First-principles data

| Compound | Case | Method | Ionization potential [eV] |
|---|---|---|---|
| ZrHfS2Se2 | freestanding sheet, -1% in-plane biaxial strain | optB86b-vdW | 5.9 |